Computed values

## ZnSc4N3 (P63/mmc)
r2SCAN results
absorption of a small sphere in water (400 to 700 nm): 22 μm²/μm³
absorption of a small sphere in water (700 to 1350 nm): 12 μm²/μm³